First-principles data

[r2SCAN+rVV10] short-circuited Mo(110)/Hf0.5Zr0.5O2(001)/Mo(110) capacitor with a polar Pca2_1 film, 8 cation planes, ordered cation sublattice, film's in-plane lattice imposed on bcc Mo, abrupt monodomain model, top interface with Sc on all outermost cation sites and a deficit of 1/2 O per such site, P (from cubic fluorite) pointing toward the bottom interface (remark: the same calculation in HSE06 missed its lab check): φ_Bn at the interface where P points from the electrode into the film = 2.54 eV, electron barrier height for polarization directed toward the interface = 1.50 eV, φ_Bp at the interface where P points from the electrode into the film = 2.04 eV, depth of the valence-band maximum below the electrode Fermi level (P toward the interface) = 3.08 eV
[TASK on r2SCAN+rVV10 geometries] ferroelectric o-phase (Pca21) Hf0.5Zr0.5O2 (001) layer between two grounded Ti-terminated TiN (111) contacts, 8 cation planes thick, ordered alloy, rock-salt TiN strained to fit the film, abrupt single-domain model, polarization counted from cubic fluorite, with 1/2 O added and 1/2 H added for each outermost cation at its top interface, polarized toward the top interface (remark: the same calculation in HSE06 missed its lab check): φ_Bn at the interface where P points from the electrode into the film = 1.20 eV, electron barrier height for polarization directed toward the interface = 1.17 eV, φ_Bp at the interface where P points from the electrode into the film = 4.16 eV, depth of the valence-band maximum below the electrode Fermi level (P toward the interface) = 4.19 eV
[PBEsol on r2SCAN+rVV10 geometries] ferroelectric o-phase (Pca21) Hf0.5Zr0.5O2 (001) layer between two grounded Ta-terminated TaN (111) contacts, 8 cation planes thick, ordered alloy, rock-salt TaN strained to fit the film, abrupt single-domain model, polarization counted from cubic fluorite, with 1 O removed for each outermost cation at its top interface, polarized toward the top interface (remark: the same calculation in HSE06 missed its lab check; an electrode reconstructed): φ_Bn at the interface where P points from the electrode into the film = 0.76 eV, electron barrier height for polarization directed toward the interface = 0.43 eV, φ_Bp at the interface where P points from the electrode into the film = 3.26 eV, depth of the valence-band maximum below the electrode Fermi level (P toward the interface) = 3.59 eV
[RPBE on r2SCAN+rVV10 geometries] shorted capacitor of wurtzite Al0.67Sc0.33N (0001) on Pt(111) and under Hf-ended HfN(111), 8 cation planes thick, ordered alloy with zigzag chains of the rarer cation, fcc Pt and rock-salt HfN strained to fit the film, abrupt single-domain model, polarized away from the top interface (remark: the same calculation in HSE06 missed its lab check): φ_Bn at the interface where P points from the electrode into the film = 0.78 eV, electron barrier height for polarization directed toward the interface = 2.03 eV, φ_Bp at the interface where P points from the electrode into the film = 2.28 eV, depth of the valence-band maximum below the electrode Fermi level (P toward the interface) = 1.03 eV
[LDA on r2SCAN+rVV10 geometries] short-circuited W(110)/HfO2(001)/W(110) capacitor with a polar Pca2_1 film, 8 cation planes thick, bcc W strained to fit the film, abrupt single-domain model, polarization counted from cubic fluorite, with 1/2 H added for each outermost cation at its top interface, polarized away from the top interface (remark: the same calculation in HSE06 missed its lab check): φ_Bn at the interface where P points from the electrode into the film = 1.66 eV, electron barrier height for polarization directed toward the interface = 1.95 eV, φ_Bp at the interface where P points from the electrode into the film = 2.65 eV, depth of the valence-band maximum below the electrode Fermi level (P toward the interface) = 2.36 eV
[r2SCAN+rVV10] short-circuited Cr(110)/ZrO2(001)/Cr(110) capacitor with a polar Pca2_1 film, abrupt single-domain model, 8 cation planes across the film, bcc Cr lattice-matched to the film by strain, cubic fluorite as the polarization reference (remark: the same calculation in HSE06 missed its lab check): φ_Bn at the interface where P points from the electrode into the film = 1.36 eV, electron barrier height for polarization directed toward the interface = 1.17 eV, φ_Bp at the interface where P points from the electrode into the film = 3.07 eV, depth of the valence-band maximum below the electrode Fermi level (P toward the interface) = 3.27 eV
[PBEsol with a finer k-mesh on r2SCAN+rVV10 geometries] wurtzite Ga0.67Sc0.33N(0001) film sandwiched between Ti-terminated TiC(111) electrodes under short-circuit conditions, 8 cation monolayers, zigzag-chain minority-cation order, rs-TiC epitaxially strained to the film, single-domain state (remark: the same calculation in HSE06 missed its lab check; the electrode is strained by up to 6.3%; an interface reacted; rough, as the potential in the film isn't linear): φ_Bn at the interface where P points from the electrode into the film = 0.98 eV, electron barrier height for polarization directed toward the interface = 0.56 eV, φ_Bp at the interface where P points from the electrode into the film = 2.03 eV, depth of the valence-band maximum below the electrode Fermi level (P toward the interface) = 2.44 eV
[PBEsol on r2SCAN+rVV10 geometries] ferroelectric o-phase (Pca21) Hf0.5Zr0.5O2 (001) layer between two grounded O-terminated RuO2 (100) contacts, 8 cation planes thick, ordered alloy, rutile RuO2 strained to fit the film, abrupt single-domain model, polarization counted from cubic fluorite, with 1/2 O added and 1/2 H added for each outermost cation at its top interface, polarized toward the top interface (remark: the same calculation in HSE06 missed its lab check; sensitive to spin): φ_Bn at the interface where P points from the electrode into the film = 3.22 eV, electron barrier height for polarization directed toward the interface = 3.35 eV, φ_Bp at the interface where P points from the electrode into the film = 0.87 eV, depth of the valence-band maximum below the electrode Fermi level (P toward the interface) = 0.74 eV
[r2SCAN+rVV10] wurtzite Al0.67Sc0.33N(0001) film sandwiched between Ti-terminated TiN(111) electrodes under short-circuit conditions, 8 cation planes thick, ordered alloy with zigzag chains of the minority cation, rock-salt TiN strained to the film, abrupt single-domain model, W replacing the metal in the electrode's first plane at the top interface, P pointing away from the top interface (remark: the same calculation in HSE06 missed its lab check; the electrode is strained by up to 5.6%; an electrode reconstructed): φ_Bn at the interface where P points from the electrode into the film = 0.74 eV, electron barrier height for polarization directed toward the interface = 1.72 eV, φ_Bp at the interface where P points from the electrode into the film = 2.65 eV, depth of the valence-band maximum below the electrode Fermi level (P toward the interface) = 1.67 eV
[PBEsol in Quantum ESPRESSO on r2SCAN+rVV10 geometries] short-circuited Pt/BaTiO3/Pt heterostructure (tetragonal P4mm film, all layers (001)-oriented), 17 cation layers, BaO-terminated, fcc Pt electrodes clamped to the film's in-plane lattice, abrupt interfaces, single-domain state (remark: the same calculation in HSE06 missed its lab check): φ_Bn at the interface where P points from the electrode into the film = 0.47 eV, electron barrier height for polarization directed toward the interface = 0.89 eV, φ_Bp at the interface where P points from the electrode into the film = 1.37 eV, depth of the valence-band maximum below the electrode Fermi level (P toward the interface) = 0.94 eV
[r2SCAN+rVV10] short-circuited Mo(110)/HfO2(001)/Mo(110) capacitor with a polar Pca2_1 film, 8 cation planes thick, bcc Mo strained to fit the film, abrupt single-domain model, polarization counted from cubic fluorite, with 1 O removed for each outermost cation at its top interface, polarized toward the top interface (remark: the same calculation in HSE06 missed its lab check): φ_Bn at the interface where P points from the electrode into the film = 1.71 eV, electron barrier height for polarization directed toward the interface = 0.62 eV, φ_Bp at the interface where P points from the electrode into the film = 3.21 eV, depth of the valence-band maximum below the electrode Fermi level (P toward the interface) = 4.29 eV
[PBEsol with a finer k-mesh on r2SCAN+rVV10 geometries] ferroelectric o-phase (Pca21) Hf0.5Zr0.5O2 (001) layer between two grounded O-terminated IrO2 (100) contacts, 8 cation planes thick, ordered alloy, rutile IrO2 strained to fit the film, abrupt single-domain model, polarization counted from cubic fluorite, with 1 O added for each outermost cation at its top interface, polarized away from the top interface (remark: the same calculation in HSE06 missed its lab check; the film became distorted at an interface): φ_Bn at the interface where P points from the electrode into the film = 3.34 eV, electron barrier height for polarization directed toward the interface = 1.46 eV, φ_Bp at the interface where P points from the electrode into the film = 0.72 eV, depth of the valence-band maximum below the electrode Fermi level (P toward the interface) = 2.59 eV
[LDA on r2SCAN+rVV10 geometries] a shorted capacitor of wurtzite Al0.67Sc0.33N (0001) between Mo(110) electrodes, 8 cation planes thick, ordered alloy with zigzag chains of the rarer cation, bcc Mo strained to fit the film, single domain, with Si in place of all the outermost cations at its top interface, polarized away from the top interface (remark: the same calculation in HSE06 missed its lab check; an interface reacted): φ_Bn at the interface where P points from the electrode into the film = 0.50 eV, electron barrier height for polarization directed toward the interface = 1.03 eV, φ_Bp at the interface where P points from the electrode into the film = 2.14 eV, depth of the valence-band maximum below the electrode Fermi level (P toward the interface) = 1.61 eV
[RPBE on r2SCAN+rVV10 geometries] short-circuited Pt/PbTiO3/Pt heterostructure (tetragonal P4mm film, all layers (001)-oriented), 17 cation planes thick, ending in TiO2, fcc Pt strained to fit the film, abrupt single-domain model, with Al in place of all the outermost cations at its top interface, polarized toward the top interface, reached by spontaneous reversal from the opposite polarity (remark: the same calculation in HSE06 missed its lab check; carriers spilled into the film in r2SCAN+rVV10, so barriers and fields reflect a pinned band edge, not the interface): φ_Bn at the interface where P points from the electrode into the film = 0.56 eV, electron barrier height for polarization directed toward the interface = -0.13 eV, φ_Bp at the interface where P points from the electrode into the film = 1.17 eV, depth of the valence-band maximum below the electrode Fermi level (P toward the interface) = 1.86 eV
[RPBE on r2SCAN+rVV10 geometries] IrO2(100)(O-terminated)/ZrO2(001)/IrO2(100)(O-terminated) supercell in short circuit, with ZrO2 in the monoclinic P21/c phase, 8 cation planes thick, clamped to the polar phase's lattice, twofold axis a along the polar phase's long axis, rutile IrO2 strained to fit the film, single domain (remark: the same calculation in HSE06 missed its lab check; an electrode reconstructed): average electron Schottky barrier of the top and bottom interfaces = 1.79 eV, valence band offset to the electrode Fermi level, averaged over both interfaces = 1.96 eV
[r2SCAN+rVV10] polar o-phase (Pca21) Hf0.5Zr0.5O2 (001) layer between two grounded Si-terminated CoSi2 (001) contacts, 8 cation planes thick, ordered alloy, fluorite-type CoSi2 strained to fit the film, abrupt single-domain model, polarization counted from cubic fluorite, with 1/2 N added for each outermost cation at its top interface, polarized toward the top interface (remark: the same calculation in HSE06 missed its lab check; the electrode is strained by up to 5.1%): φ_Bn at the interface where P points from the electrode into the film = 1.46 eV, electron barrier height for polarization directed toward the interface = 0.99 eV, φ_Bp at the interface where P points from the electrode into the film = 3.13 eV, depth of the valence-band maximum below the electrode Fermi level (P toward the interface) = 3.60 eV
[PBEsol with a finer k-mesh on r2SCAN+rVV10 geometries] short-circuited metal-insulator-metal stack of Pt(110), tetragonal P42/nmc Hf0.5Zr0.5O2(100) and Pt(110), 8 cation planes thick, ordered alloy, clamped to the polar phase's lattice, pseudocubic indices, fourfold axis in the plane along the polar phase's long axis, fcc Pt strained to fit the film, abrupt single-domain model (remark: the same calculation in HSE06 missed its lab check; the electrode is strained by up to 5.7%; an electrode reconstructed): average electron Schottky barrier of the top and bottom interfaces = 1.92 eV, valence band offset to the electrode Fermi level, averaged over both interfaces = 2.25 eV
[PBEsol with a finer k-mesh on r2SCAN+rVV10 geometries] a shorted capacitor of tetragonal (P4mm) KNbO3 (001) between VN(001) electrodes, 17 cation planes thick, ending in KO, rock-salt VN strained to fit the film, started as one domain, polarity named as it started (remark: the same calculation in HSE06 missed its lab check; the film split into two opposed domains, so its polarization and field are only means; carriers spilled into the film in r2SCAN+rVV10, so barriers and fields reflect a pinned band edge, not the interface; rough, as the potential in the film isn't linear): φ_Bn at the interface where P points from the electrode into the film = -0.49 eV, electron barrier height for polarization directed toward the interface = -0.54 eV, φ_Bp at the interface where P points from the electrode into the film = 2.00 eV, depth of the valence-band maximum below the electrode Fermi level (P toward the interface) = 2.04 eV
[PBEsol in Quantum ESPRESSO on r2SCAN+rVV10 geometries] a shorted capacitor of tetragonal (P4mm) BaTiO3 (001) between Au(001) electrodes, 17 cation planes thick, ending in BaO, fcc Au strained to fit the film, abrupt single-domain model (remark: the same calculation in HSE06 missed its lab check): φ_Bn at the interface where P points from the electrode into the film = 1.20 eV, electron barrier height for polarization directed toward the interface = 0.78 eV, φ_Bp at the interface where P points from the electrode into the film = 0.62 eV, depth of the valence-band maximum below the electrode Fermi level (P toward the interface) = 1.04 eV